monoclinic HfO2 in P21/c, Zr on Hf's site next to Zr on Hf's site, charge -1, spin 1/2, about C1 symmetry, nucleus: Hf with 7 O at 2.03 to 2.25 Å, 3.35 Å from the atom with the most spin by HSE06 (remark: hardly checked against measurements for such a metal; the isotropic part lacks core polarization) -> ¹⁷⁷Hf Fermi contact hyperfine interaction -6.42 MHz, axial part (A∥ − A_iso)/2 of the ¹⁷⁷Hf hyperfine tensor 0.81 MHz